1. AgBGeO4 (space group I-4), (100) surface, 9.7 Å film: LAK valence band maximum below the vacuum level 5.56 eV
2. In3Se (space group R-3m), (11-20) surface, 7.8 Å film: HSE06 hybrid DFT calculated E_gap 0.00 eV
3. IrRaNaH6 (space group F-43m, #216): HISS+SOC calculated direct gap Eg,dir 4.784 eV
4. In2PdSc, slab cut parallel to the (001) plane, with a thickness of about 11 Å, orientation given in the ordered crystal's own axes: optB88-vdW work function φ 3.94 eV
5. Zn4RuY (space group F-43m, #216): GGA-PBEsol near-Fermi-level density of states (DOS, window half-width ≈ 0.4 eV) 0.550 states/eV per atom
6. Ag4ScY (space group P4/mmm, #123), (110)-oriented surface, 10.1-Å-thick slab: r2SCAN meta-GGA E_surf 1.08 J/m2
7. Ba2SiGeN4 (space group I-4): LAK calculated E_gap 2.93 eV
8. Hf5ScC6 (space group C2/m, #12), (010)-oriented surface, 14.7-Å-thick slab: HSE12s work function φ 3.86 eV